We ran DFT-PBEsol on the Mo-Co-Ni-Pt compound Mo4Co2NiPt (Pmm2, no. 25) (remark: without LO-TO splitting) and found that its top optical phonon is 268 cm⁻¹.
We ran DFT (r2SCAN) on antiperovskite Ba3SnO (-3% strain applied along the [001] axis) (remark: without LO-TO splitting) and found that its top optical phonon is 217 cm⁻¹.
We ran PET-OMat-S (machine-learned potential) on NpSe (Fm-3m) (remark: without LO-TO splitting) and found that its top optical phonon is 185 cm⁻¹.
We ran DFT-PBEsol on Li7Nb12N24 (P-1) (remark: without LO-TO splitting) and found that its top optical phonon is 805 cm⁻¹.
When Cs4KCuO2Te (P4/mmm) is calculated with DFT-PBEsol (remark: without LO-TO splitting), the top optical phonon is 607 cm⁻¹.
We ran PET-OMat-S (machine-learned potential) on the Hf-Ta-Co compound Hf2TaCo9 (R-3m, no. 166) (remark: without LO-TO splitting) and found that its top optical phonon is 357 cm⁻¹.
We ran PET-MAD-S 1.6 (machine-learned potential) on Sn6S2PoTe3 (C2/m) (remark: without LO-TO splitting) and found that its top optical phonon is 149 cm⁻¹.
We ran PET-MAD-S 1.6 (machine-learned potential) on HfSnS2Te2 (Imma, no. 74) (remark: without LO-TO splitting) and found that its top optical phonon is 292 cm⁻¹.
We ran PET-OMAD-S (machine-learned potential) on Cu6S5Se (R3m, no. 160) (remark: without LO-TO splitting) and found that its top optical phonon is 325 cm⁻¹.
We ran DFT-PBEsol on the palladium iridium germanide Pd3IrGe4 (C2/m, no. 12) (remark: without LO-TO splitting) and found that its top optical phonon is 236 cm⁻¹.
When SrNbPSe2 (P4/mmm, no. 123) is calculated with SevenNet-l3i5 (machine-learned potential) (remark: without LO-TO splitting), the top optical phonon is 268 cm⁻¹.
When Ti2TaSi3 (Cmmm) is calculated with PET-MAD-S 1.6 (machine-learned potential) (remark: without LO-TO splitting), the top optical phonon is 384 cm⁻¹.
We ran DFT (r2SCAN) on Ca2TeF2 (P-3m1) (remark: without LO-TO splitting) and found that its top optical phonon is 315 cm⁻¹.
We ran DFT-PBEsol on the tin platinum oxide SnPtO4 (Cmmm, no. 65) (remark: without LO-TO splitting) and found that its top optical phonon is 767 cm⁻¹.
When HfNiSi3 (P2/m) is calculated with SevenNet-l3i5 (machine-learned potential) (remark: without LO-TO splitting), the top optical phonon is 489 cm⁻¹.
We ran EAM (force field) on the Ag-Cu compound Ag3Cu7 (C2/m, no. 12) (remark: without LO-TO splitting) and found that its top optical phonon is 224 cm⁻¹.